First-principles data

tetragonal BaFS2Sc (P4/mmm)
functional: PET-MAD-S 1.6 (machine-learned potential)
remark: without LO-TO splitting
top zone-centre optical mode: 376 1/cm

rhombohedral Ge2Hf2NiPt (R3m), with the lattice vectors of Ti2PtNiGe2
functional: DFT-HSE06
lowest Γ-point phonon frequency excluding acoustic modes (imaginary reported as negative): 100.8 1/cm

monoclinic Al6Hf2Ti3Zr (C2/m)
functional: LAK
remark: doubtful: it includes the strain energy of another functional's geometry
ΔE_mix vs. P4/mmm HfTiAl2 and P4/mmm ZrTiAl2: 0.331 meV atom⁻¹

NbAu (Pmma)
functional: DFT-r2SCAN
bulk resistivity at room temperature: 18.9 μΩ cm

In3Ga2P2Sb3 (R3m), -0.5% uniaxial strain along [0001]
functional: DFT-r2SCAN
average volume per atom: 28.8 Å³ per atom

monoclinic Ga5InSe3Te3 (Cm), uniaxially strained by +1% along [010]
functional: rVV10
elastic strain energy: 0.491 meV atom⁻¹
uniaxial stress (tension positive): 0.534 GPa

tetragonal CdMg2O4Zn (P-4m2), +1% strain along [001], no Poisson relaxation
functional: DFT-HSE06
calculated smallest valence-to-conduction band gap at the same k-point: 2.893 eV

orthorhombic B2NiY (Amm2), at a pressure of 2 GPa
functional: DFT-HSE06
average DOS within approximately ±0.2 eV of the Fermi level: 0.360 states/eV per atom
⟨v_F⟩: 3.922 10⁵ m/s